a free-standing (110) film of 6 cation layers cut from tetragonal (P42/nmc) Hf0.5Zr0.5O2 (indexed on a 3.6 × 3.6 × 5.2 Å cell, Hf and Zr in alternate planes, with 1 HF taken up on each face per 26 Å² cell) was studied in HSE06 on r²SCAN+rVV10 geometries (remark: not checked against measurements; it may have no barrier to the lower form; only metastable), where its surface energy (mean of both faces, relative to the crystal and free HF at 0 K) equals 0.5 J m⁻², its relative energy (references: bulk monoclinic P21/c and free HF, 0 K) equals 253.1 meV per cation and its energy of adsorption on the initially bare film, per HF (negative when energetically favoured) equals -2.194 eV.